Computed values

We ran WC on a (0001)-oriented surface of trigonal Pt2Ni intermetallic [P-3m1] (6.5 Å film) (remark: doubtful: it includes the strain energy of another functional's geometry) and found that its surface formation energy is 1.6 J m⁻².
We ran GGA-PBEsol on hexagonal WSiC2(11-20) [P6_3mc] (4.6 Å film) and found that its surface formation energy is 2.2 J m⁻².